First-principles data

According to HSE06, V substituting for Hf in HfTiS4 (Cmmm) (1 in 4) has a net spin magnetisation per cell of 1 μ_B and a largest single-site spin moment (m_max) of 1.203 μ_B.
At the MACE-MPA-0 (machine-learned potential) level, HfGeSi2O8 (P21) (remark: doubtful: the cell and its end members may not have kept one structure) shows an alloy formation enthalpy from the P21 parent compounds HfSiO4 and GeSiO4 of 1.141 meV atom⁻¹.
According to LDA, TiNiSi2 (100) (Pmn2_1) (film thickness 7.6 Å) has a work function of 4.46 eV.
At the LDA level, a neutral vacant P site (Va_{P}) in zinc blende AlP (54-atom supercell) shows a net spin magnetisation per cell of 0.926 μ_B and a largest single-site spin moment (m_max) of 0.043 μ_B.
At the MACE-MPA-0+D3(BJ) (machine-learned potential) level, Bi2Sb2Se3Te3 (C2/m) shows a G_H of 16.19 GPa, an aggregate Young's modulus Y (VRH) of 41.65 GPa and a Voigt-Reuss-Hill Poisson ratio ν_VRH of 0.287.
At the GGA-PBEsol level, zinc blende ZnSe shows a unit-cell parameter a of 5.630 Å. As measured, ZnSe (F-43m) has a = 5.668 Å (300 K).
At the GGA-PBE level, TaV4 (110) (C2/m) (film thickness 12.2 Å) shows a work function of 4.22 eV.
At the GGA-PBE level, Cd3In (10-10) (R-3m) (film thickness 5.8 Å) shows a work function of 3.94 eV.